{"formula": "wet-etch intermediate for breaking the W-N bond of WO2(OH)-NHWO2OH (cluster model for the oxidised surface of W nitride) with aqueous HF", "case": "3 further explicit waters, etchant at 1 mol/L, a path on which the metal first binds the new group; at this point: with the bond whole and a new group other than water on the metal", "xc": "ωB97M-V/SMD//B3LYP-D4", "W–N(leaving group) Wiberg bond index": 0.26, "IAO atomic charge at the W centre [e]": 2.05, "IAO charge q(N) of the leaving atom [e]": -0.95, "Wiberg bond order of the new W–F bond": 0.13}